Sr4Bi6O19 (space group I23, #197), n-type conduction
functional: HSE06 + spin-orbit coupling
thermopower at 600 K for a doping level of 1e+18 cm⁻³: -459 μV K⁻¹
thermopower at 600 K for a doping level of 1e+19 cm⁻³: -265 μV K⁻¹
thermopower at 600 K for a doping level of 1e+20 cm⁻³: -101 μV K⁻¹

AgC5O3NH4S (space group C2, #5), holes in the valence band
functional: HSE06 + spin-orbit coupling
remark: The holes are so heavy that they may hop rather than move in bands, which the calculation assumes
thermopower at 600 K for a doping level of 1e+18 cm⁻³: 775 μV K⁻¹
thermopower at 600 K for a doping level of 1e+19 cm⁻³: 577 μV K⁻¹
thermopower at 600 K for a doping level of 1e+20 cm⁻³: 378 μV K⁻¹
thermopower at 600 K for a doping level of 1e+21 cm⁻³: 180 μV K⁻¹

CuInTeS (space group I212121), electrons
functional: r²SCAN + spin-orbit coupling
remark: The undoped crystal's own electrons and holes change the coefficient by 10 μV/K or more up to 10¹⁸ per cm³ at 600 K and up to 10¹⁹ at 900 K, and the second set's often at heavier doping and lower temperature too. Those values hang on the gap, and on giving electrons and holes the same relaxation time. r2SCAN usually makes a gap too narrow. HSE06 gives these bands a gap of 0.71 eV
thermopower at 600 K for a doping level of 1e+18 cm⁻³: -143 μV K⁻¹
thermopower at 600 K for a doping level of 1e+19 cm⁻³: -114 μV K⁻¹
thermopower at 600 K for a doping level of 1e+20 cm⁻³: -67 μV K⁻¹

Sr4HfO6 (space group R-3c, #167), holes in the valence band
functional: r²SCAN + spin-orbit coupling
remark: The holes are so heavy that they may hop rather than move in bands, which the calculation assumes
thermopower at 600 K for a doping level of 1e+18 cm⁻³: 819 μV K⁻¹
thermopower at 600 K for a doping level of 1e+19 cm⁻³: 621 μV K⁻¹
thermopower at 600 K for a doping level of 1e+20 cm⁻³: 423 μV K⁻¹
thermopower at 600 K for a doping level of 1e+21 cm⁻³: 230 μV K⁻¹